Simulation summary

Formula	Symmetry	Theory	Formation energy from the elements [eV/atom]	experiment
Mg-Ni-Al compound MgNi9Al2	P4/mmm, No. 123	r2SCAN meta-GGA	-0.29	-
samarium tin fluoride (SmSnF7)	P2_1/c, No. 14	r2SCAN meta-GGA	-3.51	-
Cs-Pd-Pb compound CsPdPb2	Cmcm, No. 63	r2SCAN meta-GGA	-0.34	-
V2MoZn	P4/mmm	r2SCAN meta-GGA	-0.06	-
yttrium iridium palladium germanide (Y2IrPd3Ge4)	P4mm, No. 99	r2SCAN meta-GGA	-0.81	-
rubidium sodium thallium iodide (RbNa3Tl2I6)	C2/m, No. 12	r2SCAN+rVV10	-1.24	-
neodymium pentaphosphate	P2_1/c, No. 14	r2SCAN meta-GGA	-2.53	-
francium zinc fluoride (Fr2Zn3F8)	C2/m, No. 12	r2SCAN meta-GGA	-2.67	-
cesium bismuth gallium bromide (Cs2BiGaBr6)	I4/m, No. 87	r2SCAN+rVV10	-1.31	-
H4N2O2S	Fdd2, No. 43	r2SCAN+rVV10	-0.63	formation enthalpy -129.3 kcal/mol (298 K)
cesium calcium yttrium chloride (CsCaYCl6)	P312, No. 149	r2SCAN+rVV10	-2.67	-
thallium barium tin selenide (Tl2BaSnSe4)	I-42m, No. 121	r2SCAN+rVV10	-0.97	-
strontium lutetium fluoride (SrLu2F8)	C2/m, No. 12	r2SCAN meta-GGA	-4.36	-
SrLa3P4	P2/c	r2SCAN+rVV10	-1.58	-
lithium tin sulfide (Li4Sn3S8)	R-3m, No. 166	r2SCAN meta-GGA	-0.93	-
yttrium nickel antimonide (YNiSb2)	P4/nmm, No. 129	r2SCAN meta-GGA	-0.75	-
lanthanum gold silicide (La6AuSi2)	Immm, No. 71	r2SCAN meta-GGA	-0.56	-
scandium cadmium carbide (Sc2Cd2C)	R-3m, No. 166	r2SCAN meta-GGA	-0.42	-
LaRhPt2	R-3m	r2SCAN meta-GGA	-0.89	-
CoGd2O14Po2S2	P-1, No. 2	r2SCAN+U	-2.08	-
O12Sc6Te	R-3, No. 148	r2SCAN meta-GGA	-3.33	-
rubidium scandium hafnium telluride (Rb2Sc2HfTe6)	C2/m, No. 12	r2SCAN+rVV10	-1.34	-
Sr2ZnSb2	Ibam	r2SCAN+rVV10	-1.02	-
Mg-Sn compound Mg2Sn3	Imma, No. 74	r2SCAN meta-GGA	-0.01	-
cesium potassium platinum oxide (CsK2PtO2)	Pnnm, No. 58	r2SCAN+rVV10	-1.13	-
barium ruthenium gallium boride (BaRu2Ga2B)	P4/mmm, No. 123	r2SCAN meta-GGA	-0.47	-
As3La2PPt4	P-4m2, No. 115	r2SCAN meta-GGA	-1.05	-
CoHS2	P2_1/m, No. 11	r2SCAN+rVV10	-0.36	-
Ba-Pd-Au compound Ba2Pd3Au	R-3m, No. 166	r2SCAN meta-GGA	-0.65	-
Ni12AlAs3	P4/mmm	r2SCAN meta-GGA	-0.21	-
Pd-Pt-Ag compound Pd4PtAg5	P-1, No. 2	r2SCAN meta-GGA	-0.06	-
Rh3Bi2Te2	P21/c	r2SCAN meta-GGA	-0.29	-